Ti2Ru3RhAl2 (P4/mmm) by PET-OMAD-S (machine-learned potential) (remark: without LO-TO splitting) => highest zone-center phonon 392 cm⁻¹
RuIr<sub>3</sub> (Pmmm) by DFT-r2SCAN => lattice constant a 2.705 Å, lattice constant b 3.830 Å, lattice constant c 5.412 Å, density 20.07 g/cm³, mean distance to the nearest neighbour 2.689 Å
SrGeNb<sub>2</sub>O<sub>8</sub> (C2/m) by DFT-r2SCAN => lowest optical phonon at the zone centre (negative if imaginary) 61.00 cm⁻¹, mean electronic relative permittivity 3.377, long-wavelength refractive index (mean over directions) 1.838
BaIn<sub>2</sub> (Imma), (001)-plane biaxial strain: -1.5% by DFT-r2SCAN => longest distance from Ba to its first shell of neighbours 4.379 Å, strain normal to the (001) plane 1.325 %
TiTaPtAl<sub>5</sub> (Pmm2) by DFT-PBEsol => density of states within about 0.2 eV of the Fermi level 0.496 states/eV per atom, shear modulus (Hill average) 85.71 GPa, Young's modulus (Hill average) 213.7 GPa, Poisson's ratio (Hill average) 0.246, longitudinal speed of sound in a polycrystal 5.825 km/s, transverse speed of sound in a polycrystal 3.379 km/s
ordered Hg<sub>0.25</sub>Zn<sub>0.75</sub>S<sub>0.75</sub>Te<sub>0.25</sub> (R3m), uniaxially strained by -1.6% along [1-100] by r2SCANh+SOC => energy relative to the unstrained cell 1.617 meV/atom, uniaxial stress, positive in tension -1.134 GPa
V<sub>6</sub>RhNi (Pm-3) by DFT-r2SCAN => electron-phonon coupling constant λ 0.513, electrons' mean free path at 300 K 2.528 nm
Cs<sub>3</sub>Tl<sub>2</sub>InO<sub>6</sub> (C2/m) by DFT-HSE06 => calculated band gap 2.38 eV